{"formula": "CdLu₂S₄ thiospinel", "xc": "DFT-r2SCAN", "density [g/cm³]": 5.80, "decomposition energy (negative if stable) [meV per atom]": -23, "cohesive energy [eV per atom]": 4.99, "lab value": "density 5.91 g/cm³ (spinel, calculated from lattice parameters)"}
{"formula": "orthorhombic InS₃Sc", "sg": "#36", "xc": "DFT-r2SCAN", "mean atomic volume [A^3/atom]": 24.1}
{"formula": "rhombohedral AlNi₇S₁₆", "sg": "#148", "xc": "DFT-r2SCAN", "enthalpy of formation [eV per atom]": -0.46}
{"formula": "tetragonal Hf₅MnSb₂", "sg": "#140", "xc": "DFT-r2SCAN", "modulus of rigidity [GPa]": 62, "Young's modulus (Y) [GPa]": 158}